Task: estimate the r2SCAN+rVV10 result for tetragonal SnGaCsTe4 (P4/nbm, no. 125).
Answer: formation energy -0.6 eV per atom

Task: estimate the r2SCAN+U result for cubic CrNa2O4 (Fd-3m, no. 227).
Answer: formation energy -2.0 eV per atom
Measurements on CrNa2O4 (orthorhombic, Cmcm) find a formation enthalpy of -1342 kJ/mol (298 K).